We ran r2SCAN on MgAg6Zn8 (R-3) and found that its mean Mg Bader volume is 6.9 Å^3, its mean Ag Bader volume is 19.8 Å^3 and its mean Zn Bader volume is 15.4 Å^3.